Formula  Functional  Ru-H bond length in the transition state (breaking bond) [angstrom]  abs(ν_imag) at the TS, rigid slab [1/cm]  Bader charge on the adsorbate in the transition state (net) [e]  Zero-point energy contribution to the forward activation barrier [eV]
dissociation of adsorbed RuH2(PF3)3 into RuH(PF3)3* and H* on Al-terminated RuAl(100)  rev-vdW-DF2  2.21  330  -1.72  -0.04
the reaction RuHCl(CO)3* → RuCl(CO)3* + H* on Ru(0001)  rev-vdW-DF2  2.17  334  -0.97  -0.04